First-principles data

Calculations on Mo(CO)6 adsorbed on a full inhibitor layer of benzenethiol (bound by PhSH → C6H5S* + ½ H2; 2.8 per nm²), less one molecule per cell, on bare TiN(100) (1.78 nm² cell, gas at 10 Pa) with transition-state theory on r2SCAN+rVV10 (remark: not checked against measurements; its electronic state is in doubt; with estimated vibrations) yield a log10 of the equilibrium fractional coverage by the intact molecule, ignoring reactions (250 °C) of -5.3.
Calculations on MoCl5 adsorbed on a full inhibitor layer of pyridine (bound by pyridine → C5H4N* + H*; 2.0 per nm²), less one molecule per cell, on amorphous MoO3 surface bearing 4.1 OH groups per square nanometer, a model of the native oxide on Mo metal (lateral cell area 1.46 nm², under 10 Pa of gas) with transition-state theory on r2SCAN+rVV10 (remark: not checked against measurements; its electronic state is in doubt; one patch of a glass that a learned potential made; with estimated vibrations) yield a log10 of the equilibrium fractional coverage by the intact molecule, ignoring reactions (400 °C) of -0.2.
Calculations on Si2Cl6 adsorbed on a full inhibitor layer of aniline (bound by aniline → C6H6N* + ½ H2; 5.4 per nm²) on bare Cu(111) (1.48 nm² cell, gas at 10 Pa) with transition-state theory on optB88-vdW//r2SCAN+rVV10 (remark: not checked against measurements; with estimated vibrations) yield a log10 of the equilibrium fractional coverage by the intact molecule, ignoring reactions (400 °C) of -10.1.
Calculations on MoO2Cl2 adsorbed on a full inhibitor layer of (dimethylamino)trimethylsilane (bound by SiMe3(NMe2) → SiC3H9* + C2H6N*; 1.1 per nm²), less one molecule per cell, on Ru(0001) with O adatoms occupying 25% of the hcp hollow sites in a (2×2) array (lateral cell area 1.76 nm², under 10 Pa of gas) with transition-state theory on rev-vdW-DF2//r2SCAN+rVV10 (remark: not checked against measurements; with estimated vibrations) yield a log10 of the equilibrium fractional coverage by the intact molecule, ignoring reactions (400 °C) of 0.0.
Calculations on HfCl4 adsorbed on a full inhibitor layer of butylsilane (bound by SiH3(nBu) → SiC4H11* + ½ H2; 4.7 per nm²) on bare W(110) (1.48 nm² cell, gas at 10 Pa) with transition-state theory on rev-vdW-DF2//r2SCAN+rVV10 (remark: not checked against measurements; with estimated vibrations) yield a log10 of the equilibrium fractional coverage by the intact molecule, ignoring reactions (250 °C) of -10.5.
With transition-state theory on rev-vdW-DF2//r2SCAN+rVV10, we obtain for H2 adsorbed on amorphous HfO2 surface with an OH density of 6.7 nm⁻² and chemisorbed O-Co(C5H5)* formed when cobaltocene reacts at O-H* and releases CpH (lateral cell area 1.19 nm², under 10 Pa of gas) (remark: not checked against measurements; one patch of a glass that a learned potential made; the precursor's own reaction is doubtful; the reference surface relaxed to a lower form) a log10 of the equilibrium fractional coverage by the intact molecule, ignoring reactions (250 °C) of -7.5.
With transition-state theory on rev-vdW-DF2//r2SCAN+rVV10, we obtain for (1-ethyl-1,4-cyclohexadiene)(ethylbenzene)ruthenium adsorbed on α-cristobalite SiO2(101) with 4.9 Si-H per nm² (1.63 nm² cell, gas at 10 Pa) (remark: not checked against measurements) a log10 of the equilibrium fractional coverage by the intact molecule, ignoring reactions (250 °C) of -8.9.
With transition-state theory on r2SCAN+rVV10, we obtain for H2 adsorbed on native W oxide modelled as amorphous WO3 at an OH density of 4.1 nm⁻², after the reaction O-H* + MoCl5 → O-MoCl4* + HCl (lateral cell area 1.46 nm², under 10 Pa of gas) (remark: not checked against measurements; one patch of a glass that a learned potential made; the precursor's own reaction is doubtful) a log10 of the equilibrium fractional coverage by the intact molecule, ignoring reactions (250 °C) of -6.7.
Calculations on (tert-butyl)phosphine adsorbed on p(2×2) asymmetric-dimer structure of clean Ge(100) (lateral cell area 1.28 nm², under 10 Pa of gas) with transition-state theory on r2SCAN+rVV10 yield a log10 of the equilibrium fractional coverage by the intact molecule, ignoring reactions (250 °C) of 0.0.
With transition-state theory on rev-vdW-DF2//r2SCAN+rVV10, we obtain for H2 adsorbed on Si(100)-(2×1), with one H on each dimer atom, carrying the product of Si-H* + Mo(NMe2)4 → Si-Mo(NMe2)3* + HNMe2 (lateral cell area 1.18 nm², under 10 Pa of gas) (remark: not checked against measurements; the precursor's own reaction is doubtful) a log10 of the equilibrium fractional coverage by the intact molecule, ignoring reactions (250 °C) of -9.2.
Calculations on ethanol adsorbed on distorted cubic TaN(100), bare (lateral cell area 1.54 nm², under 10 Pa of gas) with transition-state theory on rev-vdW-DF2//r2SCAN+rVV10 (remark: not checked against measurements; a structure isn't fully relaxed; its electronic state is in doubt; the ideal slab's distortion is peculiar to this cell) yield a log10 of the equilibrium fractional coverage by the intact molecule, ignoring reactions (250 °C) of -2.9.
Calculations on MoCl5 adsorbed on bare tetragonal W2N(001), of the β-Mo2N type (1.46 nm² cell, gas at 10 Pa) with transition-state theory on rev-vdW-DF2//r2SCAN+rVV10 (remark: not checked against measurements; its electronic state is in doubt; the slab has a lower form) yield a log10 of the equilibrium fractional coverage by the intact molecule, ignoring reactions (250 °C) of 0.0.
With transition-state theory on rev-vdW-DF2//r2SCAN+rVV10, we obtain for H2 adsorbed on a full inhibitor layer of acetylacetone (enol) (bound by Hacac → C5H7O2* + H*; 2.6 per nm²) on bare TiSi2 (C54) (001) (lateral cell area 1.57 nm², under 10 Pa of gas) (remark: r2SCAN+rVV10 missed its lab check on layers' densities and losses; the slab has a lower form) a log10 of the equilibrium fractional coverage by the intact molecule, ignoring reactions (250 °C) of -6.9.
With transition-state theory on optB88-vdW//r2SCAN+rVV10, we obtain for HfCl4 adsorbed on a full inhibitor layer of (dimethylamino)trimethylsilane (bound by SiMe3(NMe2) → SiC5H14N* + ½ H2; 1.9 per nm²), less one molecule per cell, on bare Ir(111) (1.59 nm² cell, gas at 10 Pa) (remark: not checked against measurements; with estimated vibrations) a log10 of the equilibrium fractional coverage by the intact molecule, ignoring reactions (250 °C) of 0.0.
Calculations on MoF6 adsorbed on a full inhibitor layer of trimethoxy(propyl)silane (bound by Si(nPr)(OMe)3 → SiC5H13O2* + CH2O* + ½ H2; 2.0 per nm²) on pristine Mo(110) (lateral cell area 1.54 nm², under 10 Pa of gas) with transition-state theory on rev-vdW-DF2//r2SCAN+rVV10 (remark: not checked against measurements; it binds more strongly between the inhibitors; the adsorbed precursor is ionized, so this holds only at about one per cell; with estimated vibrations) yield a log10 of the equilibrium fractional coverage by the intact molecule, ignoring reactions (400 °C) of -0.1.
With transition-state theory on ωB97M-V//r2SCAN+rVV10, we obtain for bis(ethylcyclopentadienyl)ruthenium adsorbed on hexagonal-phase La2O3(0001) hydroxylated to 10.0 OH groups/nm² (lateral cell area 1.20 nm², under 10 Pa of gas) (remark: not checked against measurements; the slab has a lower form; the surface has many forms, and lower ones may exist) a log10 of the equilibrium fractional coverage by the intact molecule, ignoring reactions (250 °C) of -4.7.
Calculations on bis(tert-butylimido)bis(dimethylamido)molybdenum adsorbed on pristine Co(0001) (lateral cell area 1.47 nm², under 10 Pa of gas) with transition-state theory on optB88-vdW//r2SCAN+rVV10 (remark: not checked against measurements) yield a log10 of the equilibrium fractional coverage by the intact molecule, ignoring reactions (250 °C) of 0.0.
With transition-state theory on rev-vdW-DF2//r2SCAN+rVV10, we obtain for H2 adsorbed on hydroxylated monoclinic ZrO2(-111), with 4.5 bridging OH per nm², carrying the product of O-H* + Ru(PhEt)(Et-chd) → O-Ru(PhEt)(Et-chd·H)* (lateral cell area 1.33 nm², under 10 Pa of gas) (remark: not checked against measurements) a log10 of the equilibrium fractional coverage by the intact molecule, ignoring reactions (250 °C) of -7.7.
Calculations on bis(ethylcyclopentadienyl)ruthenium adsorbed on a full inhibitor layer of (dimethylamino)trimethylsilane (bound by SiMe3(NMe2) → SiC5H14N* + ½ H2; 2.0 per nm²) on pristine Rh(111) (lateral cell area 0.99 nm², under 10 Pa of gas) with transition-state theory on r2SCAN+rVV10 (remark: not checked against measurements; crowded by its periodic images; r2SCAN+rVV10's magnetism here may be an artefact; with estimated vibrations) yield a log10 of the equilibrium fractional coverage by the intact molecule, ignoring reactions (250 °C) of -4.6.
With transition-state theory on optB88-vdW//r2SCAN+rVV10, we obtain for (1-ethyl-1,4-cyclohexadiene)(ethylbenzene)ruthenium adsorbed on amorphous Si3N4 with 4.3 F and 4.3 NH per nm² (1.16 nm² cell, gas at 10 Pa) (remark: not checked against measurements; crowded by its periodic images; one patch of a glass that a learned potential made; the slab has a lower form) a log10 of the equilibrium fractional coverage by the intact molecule, ignoring reactions (250 °C) of -3.6.
With transition-state theory on r2SCAN+rVV10, we obtain for MoCl5 adsorbed on a full inhibitor layer of aniline (bound by aniline → C6H6N* + ½ H2; 2.4 per nm²) on pristine Ta(110) (lateral cell area 1.23 nm², under 10 Pa of gas) (remark: not checked against measurements; the adsorbed precursor is ionized, so this holds only at about one per cell; with estimated vibrations) a log10 of the equilibrium fractional coverage by the intact molecule, ignoring reactions (400 °C) of 0.0.
With transition-state theory on HSE06-D3(BJ)//r2SCAN+rVV10, we obtain for bis(cyclopentadienyl)ruthenium adsorbed on OH-terminated wurtzite ZnO(0001) with a bridging hydroxyl density of 5.6 nm⁻² (lateral cell area 1.08 nm², under 10 Pa of gas) (remark: not checked against measurements; the polar slab has an unscreened field) a log10 of the equilibrium fractional coverage by the intact molecule, ignoring reactions (250 °C) of -4.9.
Calculations on H2 adsorbed on wurtzite CoO(0001) with 5.7 bridging OH per nm² (a model of cobalt's native oxide), carrying the product of MoOF4 → MoOF3* + F* (lateral cell area 1.40 nm², under 10 Pa of gas) with transition-state theory on rev-vdW-DF2//r2SCAN+rVV10 (remark: not checked against measurements; the precursor's own reaction is doubtful; this method nearly closes the oxide's gap) yield a log10 of the equilibrium fractional coverage by the intact molecule, ignoring reactions (250 °C) of -7.7.
Calculations on H2 adsorbed on AlN(0001), with NH2 on three in four of the top Al atoms and NH3 on the rest, carrying the product of N-H* + Ru(acac)3 → N-Ru(acac)2* + Hacac (lateral cell area 1.00 nm², under 10 Pa of gas) with transition-state theory on optB88-vdW//r2SCAN+rVV10 (remark: not checked against measurements; the polar slab has an unscreened field; the precursor's own reaction is doubtful) yield a log10 of the equilibrium fractional coverage by the intact molecule, ignoring reactions (250 °C) of -7.8.